Simulation summary

TaNbWMo [Cmm2], neutral Nb vacancy, 36-atom cell, from the pure elements; OFR2 (remark: doubtful: it includes the strain energy of another functional's geometry); formation energy E_f 3.81 eV
Ti3NbGe5Si3 [P2]; r2SCAN; average DOS within approximately ±0.4 eV of the Fermi level 0.295 states/eV per atom